First-principles data

TASK on r2SCAN geometries run on 3C-SiC (space group F-43m) with 0.926% of the Si atoms replaced by Al (4.5×10²⁰ cm⁻³), neutral dopants in a periodic supercell, undoped r2SCAN lattice parameters, without SOC (remark: the same calculation in HSE06 missed its lab check) finished: theoretical bandgap shift upon doping, measured between the host-like band edges = -0.021 eV
transition-state theory on optB88-vdW//r2SCAN+rVV10 run on Si(100)-(2×1):H with one H per dimer atom, reaction SnCl4 → SnCl3* + Cl* (opening one of the surface's Si-Si bonds), at a gas pressure of 10 Pa, in a 1.18 nm² simulation cell (remark: r2SCAN+rVV10 missed its lab check on sticking probabilities; other bonds change too; with estimated vibrations) finished: log10 of net reaction events per site per second at 150 °C, disregarding competing reactions = -8.1, log10 of net reaction events per site per second at 250 °C, disregarding competing reactions = -6.5, log10 of net reaction events per site per second at 350 °C, disregarding competing reactions = -5.4, log10 of net reaction events per site per second at 450 °C, disregarding competing reactions = -5.3
transition-state theory on optB88-vdW//r2SCAN+rVV10 run on clean Cu(111), reaction Hf(OtBu)4 → C16H35HfO4* + H* (by C-H scission; Hf(OtBu)4 = tetrakis(tert-butoxo)hafnium) at a full inhibitor layer of ethanol (bound by EtOH → C2H5O* + ½ H2; 4.7 per nm²), less one molecule per cell,, at a gas pressure of 10 Pa, in a 1.48 nm² simulation cell (remark: not checked against measurements; assumes that the H is carried off; the inhibitors move aside, over an unknown barrier; with estimated vibrations) finished: log10 of net reaction events per site per second at 150 °C, disregarding competing reactions = -10.5, log10 of net reaction events per site per second at 250 °C, disregarding competing reactions = -9.6, log10 of net reaction events per site per second at 350 °C, disregarding competing reactions = -8.9
LAK on r2SCAN geometries run on InGaZnO4 in the amorphous phase, O atom (bonded to 1 In and 3 Zn; 2.50 Å from the defect) at an O vacancy holding two H (charge 0; as two H on metals; the missing O was bonded to 2 Ga and 1 Zn; nearest metals Ga at 1.9 Å, Zn at 2.1 Å, Ga at 2.5 Å, Ga at 3.1 Å and Zn at 3.4 Å) (remark: such values missed their lab check; a learned potential made the glass) finished: C_Q (e²qQ/h) of ¹⁷O = -2.34 MHz
non-spin-polarized r2SCAN+rVV10//rev-vdW-DF2 run on AlHCl2* decomposition to AlHCl* + Cl* on Al3Ta(110) (remark: the same calculation in rev-vdW-DF2 missed its lab check; these minima needn't be the lowest) finished: forward barrier height from the neighbouring reactant-side minimum to the transition state = 0.605 eV, reverse barrier height measured from the first local minimum past the saddle point = 0.011 eV
r2SCAN+rVV10 run on clean Mo(110), inhibitor layer of benzenethiol (bound by PhSH → C6H5* + S* + ½ H2), 1.54 nm² surface unit cell, packing density 0.7 molecules/nm² (remark: the first product reacted further; this form may be reached only by further steps) finished: electron work function = 4.30 eV
RPBE-D3//r2SCAN+rVV10 run on NH2 adsorbed on α-cristobalite SiO2(101) with 4.9 single silanols per nm², coverage 0.61 per nm², intact (remark: the same calculation in r2SCAN+rVV10 missed its lab check) finished: binding energy to the surface (negative if bound) = -0.52 eV
r²SCAN run on wurtzite-structure Ga0.75Sc0.25N with 33.3% of its cation sites occupied by Al, no applied stress, one quasirandom Ga20Al16Sc12N48 supercell, single-domain homogeneous reversal by way of the h-BN-type structure (remark: the same calculation in r2SCAN+rVV10 missed its lab check; real films switch at far lower fields) finished: intrinsic coercive field from max. dE/dP along the path, forward switching = 24.5 MV/cm, Ec (intrinsic, max. path slope, backward) = 23.9 MV/cm
r2SCAN+rVV10 run on CdI2-type hafnium disulfide, phosphorus replacing hafnium (P_Hf) (remark: this charge state isn't settled) finished: minimum P–S interatomic distance in charge state +1 = 2.29 Å, off-center distance of the P dopant, charge state +1 = 0.01 Å, minimum P–S interatomic distance in charge state -1 = 2.40 Å, off-center distance of the P dopant, charge state -1 = 0.01 Å
RPBE on rescaled r2SCAN geometries run on PtSi [Pnma], free-standing 0.54 nm thick (010) film, 3 atomic layers, 300 K, current along [100] (remark: not checked against measurements) finished: G_ball/W (ΔEF = -0.2 eV) = 4.89 G₀/nm, G_ball/W (ΔEF = -0.1 eV) = 4.15 G₀/nm, G_ball/W (ΔEF = +0.1 eV) = 3.48 G₀/nm, G_ball/W (ΔEF = +0.2 eV) = 3.76 G₀/nm
RPBE//rev-vdW-DF2 run on SiH3I adsorbed on the Si-terminated TiSi(210) surface (b < c < a) (remark: the same calculation in rev-vdW-DF2 missed its lab check on binding energies) finished: G_ads (harmonic), 10 Pa, 200 °C = 0.51 eV, G_ads (harmonic), 10 Pa, 300 °C = 0.77 eV, G_ads (harmonic), 10 Pa, 400 °C = 1.02 eV
HSE06-D3(BJ)//r2SCAN+rVV10 with a CCSD(T) cluster correction run on (000-1) face of 4H-SiC terminated by hydrogen, reaction Al(CH3)3(g) + H* → Al(CH3)2* + CH4(g) (exchange with a surface group; the two bonds swap partners) at a surface C atom, 0.98 nm² supercell (remark: not checked against measurements) finished: ΔE‡ relative to the adsorbed reactants = 1.53 eV, relative energy of the TS (separated reactants = 0) = 0.99 eV, E(TS) − E(adsorbed products) = 2.01 eV, maximum rise in energy from any state to a later one on the full reaction and desorption profile = 1.53 eV
r²SCAN run on tantalum [Im-3m, cubic], stretched along [111] with all other stress components relaxed to a constant 4 GPa hydrostatic pressure, stress and strain in excess of their hydrostatic values finished: enthalpy change ΔH at a tensile strain of 1% = 1.1 meV atom⁻¹, enthalpy change ΔH at a tensile strain of 2.5% = 7.1 meV atom⁻¹, enthalpy change ΔH at a tensile strain of 5% = 27.6 meV atom⁻¹, enthalpy change ΔH at a tensile strain of 7.5% = 58.1 meV atom⁻¹, enthalpy change ΔH at a tensile strain of 8.8% = 74.8 meV atom⁻¹
r2SCAN+rVV10 run on free-standing (011) slab of polar orthorhombic (Pca21) Hf0.5Zr0.5O2 with 8 cation layers, polar c axis, layer-by-layer Hf/Zr ordering, 5 adsorbed H2O per face per 37 Å² surface unit cell (remark: not checked against measurements) finished: bond length averaged over cation layer 7 counting inward from the face toward which the polarization points = 2.129 Å, bond length averaged over cation layer 8 counting inward from the face toward which the polarization points = 2.126 Å
r2SCAN+rVV10 run on polar orthorhombic (Pca21) HfO2, clamped to the polar phase's (001) plane at -2% biaxial strain, in its own lowest orientation finished: cell volume per cation = 33.08 Å³, average biaxial film stress σf (compressive negative) = -0.5 GPa
PBE0-D3(BJ) run on gaseous Mo(acac)3, acac: acetylacetonate finished: center-to-ligand Mo-O distance = 2.068 Å, IAO partial charge of the central Mo atom = 1.44 e, Bader charge of the central Mo atom = 2.11 e